{"formula": "CoV3", "sg": "#223", "case": "Li_Co center, substitution level 1/8", "xc": "SevenNet-0 (machine-learned potential)", "substitutional energy [eV]": 2.5}